Simulation summary

SiO2(101) (α-cristobalite, 4.9 single silanols/nm²), reaction O-WF5* + MeOH → O-WF4(OMe)* + HF (co-reactant's ligand exchange; following O-H* + WF6 → O-WF5* + HF; the grafted W is bonded to one O of the surface), periodic cell with a 1.63 nm² cross section by r2SCAN+rVV10 (remark: not checked against measurements) => energy of adsorption of the unreacted species (exothermic taken as negative) -0.84 eV, overall reaction energy ΔE (isolated reactants → isolated products) -0.23 eV, ΔE (separated reactants → adsorbed products, before desorption) -0.70 eV, energy required to desorb the gaseous product 0.47 eV